Computed values

* reaction Ni(acac)* → Ni(CH3C(O)CHC(CH2)O)* + H* on Al-terminated Ni2Al3(10-11), acac: acetylacetonate: r2SCAN+rVV10//rev-vdW-DF2 (remark: this method puts whole depositions too far uphill) reaction energy (each species adsorbed separately) -0.07 eV
* (-111) surface of monoclinic HfO2, hydroxylated with 2.3 terminal and 2.3 bridging OH plus 2.3 H2O per nm², reaction O-H* + MoO2Cl2 → O-MoO2Cl* + HCl (first ligand exchange), 1.31 nm² surface cell: RPBE//r2SCAN+rVV10 (remark: not checked against measurements; other bonds change too) reaction energy (from the separated reactants to the separated products) -0.12 eV, reaction energy (from the separated reactants to the adsorbed products, before desorption) -0.13 eV, desorption energy of the gaseous product 0.01 eV
* adsorbate-free amorphous Al2O3, ligand transfer O* + TiF4 → O-TiF3* + F*, which hands F to a top Al atom (originally bonded to 3 O), surface unit cell of 1.11 nm²: r2SCAN+rVV10 (remark: not checked against measurements; includes a rearrangement of the surface; one patch of a glass that a learned potential made) reaction energy (from the separated reactants to the product) -2.79 eV
* reaction Ti(Cp)* → Ti(cyclo[CCHCHCHCH])* + H* on Si/Ti-terminated Ti5Si3(0001): rev-vdW-DF2 (remark: this method puts whole depositions too far uphill; the program warned about an electronic state) reaction energy (each species adsorbed separately) -0.74 eV
* bare Pt(111) surface, reaction NH2* → NH* + H* (ligand's decomposition on a metal; following NH3 → NH2* + H), surface cell area 1.07 nm²: RPBE//r2SCAN+rVV10 (remark: not checked against measurements; its electronic state is in doubt) reaction energy 0.35 eV, reaction energy (to the product, at the best site found) 0.10 eV
* Si(111) with a monolayer of H (one on each outermost Si atom), etch step (*Si)2SiI2 + I2(g) → (*Si)SiI3 + *SiI (I2 breaking the Si-Si back bond; once the site has reacted with 1 HI), 1.15 nm² supercell: HSE06-D3(BJ)//r2SCAN+rVV10 (remark: not checked against measurements; a ligand bridges two atoms, which the equation doesn't show; other bonds change too) reaction energy (from the separated reactants to the product) 1.15 eV
* vitreous La2Si2O7, reaction Si-O + HBr → Si-Br + H-O of one molecule with one Si-O bond, lowest located in a site search for this bond type: PBE0-D3(BJ) on r2SCAN+rVV10 geometries (remark: the same calculation in r2SCAN+rVV10 missed its lab check on reaction energies; a learned potential made the glass; the search is unsure in glasses with a metal) reaction energy (from the free gas and the empty glass, negative if favourable) -0.61 eV
* decomposition of surface-bound MoO2I2 to surface-bound MoO2I and iodine adatom on Mo(111): rev-vdW-DF2 (remark: this method puts whole depositions too far uphill; a bond is so stretched that an adsorbate may be little more than its pieces; a pose with a barely broken bond is lower) reaction energy (each species adsorbed separately) -0.15 eV